PBEsol at r2SCAN's lattice gives Ga on As's site next to O on As's site in zinc-blende GaAs [F-43m] (charge -1, Cs symmetry) an average O–Ga bond length (3 bonds of the defect O, 64-site supercell, single k-point) of 2.021 Å.
RPBE at r2SCAN's lattice gives O on P's site next to a vacancy of Ga in zinc-blende GaP [F-43m] (charge 0, C3v symmetry) an average O–Ga bond length (3 bonds of the defect O, 64-site supercell, single k-point) of 2.011 Å.